Formula, Symmetry, Case, Theory, Remark, Energy relative to the most stable mid-terrace site [eV]
RuAl, Pm-3m, "Cl adatom on the (110) surface, unreconstructed, with the step along [1-11], on the vicinal (5 4 -1) surface with terraces 10.9 Å wide, one Cl per 10.3 Å of step, with Cl in the terrace's middle, bonded to 1 Al of the terrace", PBEsol, not checked against measurements; on a coarse k-mesh; may be a saddle, 0.79